According to r2SCAN, an O atom (bonded to 1 In and 3 Zn; 3.11 Å from the defect) at interstitial H (charge -1; as a hydroxyl; nearest metals Zn at 2.5 Å, Ga at 2.6 Å, Ga at 2.6 Å, Zn at 2.7 Å and In at 3.0 Å) in amorphous InGaZnO4 (remark: such values missed their lab check; a learned potential made the glass; it may ionize in a larger cell; metals trap two of the electrons, and in HSE06 such forms are almost never as stable as charge +1; includes a lasting rearrangement of the glass) has a C_Q (e²qQ/h) of ¹⁷O of 1.15 MHz and a quadrupolar asymmetry of 0.85. According to HSE06 on r2SCAN geometries, an O atom (bonded to 4 In at 2.11 to 2.40 Å) in amorphous In-Ga-Zn-O (In:Ga:Zn = 3:1:1) (pristine, quenched model 3) (remark: such values missed their lab check; a learned potential made the glass) has a C_Q (e²qQ/h) of ¹⁷O of 3.19 MHz. According to HSE06 on r2SCAN geometries, an O atom (bonded to 2 Ga and 1 Zn; 2.82 Å from the defect) at an O vacancy holding two H (charge 0; as two H on metals; the missing O was bonded to 1 In, 1 Ga and 1 Zn; nearest metals Ga at 2.2 Å, Zn at 2.2 Å, In at 2.3 Å, Zn at 3.3 Å and Zn at 3.5 Å) in amorphous In-Ga-Zn-O (In:Ga:Zn = 1:3:6) (remark: such values missed their lab check; a learned potential made the glass) has a C_Q (e²qQ/h) of ¹⁷O of 4.50 MHz. At the r2SCAN with semicore states level, an O atom (bonded to 2 In and 1 Ga at 1.85 to 2.11 Å) in amorphous In-Ga-Zn-O (In:Ga:Zn = 3:1:2) (pristine, quenched model 3) (remark: such values missed their lab check; a learned potential made the glass) shows a C_Q (e²qQ/h) of ¹⁷O of 5.09 MHz. According to LAK on r2SCAN geometries, an O atom (neighbours Ga at 1.85 Å (which has 4 O), Ga at 1.88 Å (3 O), Zn at 2.01 Å (5 O); 2.78 Å from the defect) at an O vacancy (charge 0; the missing O was bonded to 1 In, 1 Ga and 1 Zn; nearest metals Ga at 1.4 Å, In at 1.8 Å, Zn at 2.5 Å, In at 3.5 Å and In at 3.5 Å) in amorphous In-Ga-Zn-O (In:Ga:Zn = 1:1:4) (remark: such values missed their lab check; a learned potential made the glass) has a C_Q (e²qQ/h) of ¹⁷O of -4.18 MHz and a quadrupolar asymmetry of 0.72. At the HSE06 on r2SCAN geometries level, an O atom (bonded to 1 In, 1 Ga and 1 Zn; 3.83 Å from the defect) at interstitial H (charge -1; as a hydroxyl; nearest metals Zn at 2.4 Å, Zn at 2.6 Å, In at 2.7 Å, In at 2.7 Å and Zn at 2.8 Å) in amorphous In-Ga-Zn oxide (In:Ga:Zn = 2:1:3) (remark: such values missed their lab check; a learned potential made the glass; it may ionize in a larger cell; metals trap two of the electrons, and in HSE06 such forms are almost never as stable as charge +1; includes a lasting rearrangement of the glass) shows a C_Q (e²qQ/h) of ¹⁷O of 4.70 MHz. According to r2SCAN, an O atom (bonded to 1 In, 1 Ga and 2 Zn; to 1 Ga and 3 Zn without the defect; 3.85 Å from the defect) at an O vacancy (charge +2; the missing O was bonded to 1 In, 1 Ga and 2 Zn; nearest metals Zn at 1.7 Å, In at 2.3 Å, Ga at 2.5 Å, Zn at 3.1 Å and Zn at 3.3 Å) in amorphous In-Ga-Zn-O (In:Ga:Zn = 1:1:2) (remark: such values missed their lab check; a learned potential made the glass; includes a lasting rearrangement of the glass) has a C_Q (e²qQ/h) of ¹⁷O of -2.92 MHz and a quadrupolar asymmetry of 0.63. At the r2SCAN level, an O atom (bonded to 2 In and 1 Zn; 2.81 Å from the defect) at interstitial H (charge +1; as a hydroxyl; nearest metals Zn at 2.4 Å, In at 2.7 Å, In at 2.9 Å, In at 2.9 Å and In at 2.9 Å) in amorphous In-Ga-Zn-O (In:Ga:Zn = 5:1:3) (remark: such values missed their lab check; a learned potential made the glass; includes a lasting rearrangement of the glass) shows a C_Q (e²qQ/h) of ¹⁷O of 3.58 MHz and a quadrupolar asymmetry of 0.73. At the LAK on r2SCAN geometries level, an O atom (bonded to 1 In and 4 Zn; to 1 In and 3 Zn without the defect; 3.77 Å from the defect) at an O vacancy holding one H (charge +1; as H on metal; the missing O was bonded to 2 In and 2 Zn; nearest metals In at 2.1 Å, Zn at 2.2 Å, In at 2.5 Å, Zn at 2.7 Å and Zn at 2.7 Å) in In-Zn-O in the amorphous phase (In:Zn at. ratio 1:3) (remark: such values missed their lab check; a learned potential made the glass) shows a C_Q (e²qQ/h) of ¹⁷O of 3.43 MHz. According to r2SCAN, an O atom (bonded to 3 In at 2.06 to 2.20 Å) in amorphous In-Ga-Zn-O (In:Ga:Zn = 2:1:1) (pristine, quenched model 5) (remark: such values missed their lab check; a learned potential made the glass) has a C_Q (e²qQ/h) of ¹⁷O of 3.66 MHz and a quadrupolar asymmetry of 0.67. At the r2SCAN level, an O atom (bonded to 2 Ga and 1 Zn; 2.63 Å from the defect) at an O vacancy holding one H (charge -1; as H on metal; the missing O was bonded to 1 In, 1 Ga and 1 Zn; nearest metals Zn at 1.5 Å, Ga at 1.6 Å, In at 2.4 Å, Ga at 3.1 Å and Zn at 3.3 Å) in amorphous In-Ga-Zn oxide (In:Ga:Zn = 1:3:2) (remark: such values missed their lab check; a learned potential made the glass; the structure isn't a minimum in HSE06; metals trap two of the electrons, and in HSE06 such forms are almost never as stable as charge +1) shows a C_Q (e²qQ/h) of ¹⁷O of 4.15 MHz and a quadrupolar asymmetry of 0.64. At the r2SCAN level, an O atom (bonded to 3 In and 1 Ga; 3.58 Å from the defect) at an O vacancy holding two H (charge +2; as one H on metal and a hydroxyl; the missing O was bonded to 1 In and 2 Ga; nearest metals Ga at 1.7 Å, Ga at 2.2 Å, In at 2.4 Å, In at 3.2 Å and Ga at 3.4 Å) in In-Ga-O in the amorphous phase (In:Ga at. ratio 3:1) (remark: such values missed their lab check; a learned potential made the glass; includes a lasting rearrangement of the glass) shows a C_Q (e²qQ/h) of ¹⁷O of 4.95 MHz and a quadrupolar asymmetry of 0.40. According to LAK on r2SCAN geometries, an O atom (bonded to 1 In and 2 Ga; to 3 Ga without the defect; 1.52 Å from the defect) at an O vacancy (charge +2; the missing O was bonded to 1 In and 2 Ga; nearest metals Ga at 1.7 Å, Ga at 1.8 Å, In at 2.1 Å, Ga at 3.0 Å and Ga at 3.2 Å) in amorphous In-Ga oxide (In:Ga = 1:1) (remark: such values missed their lab check; a learned potential made the glass) has a C_Q (e²qQ/h) of ¹⁷O of 3.79 MHz.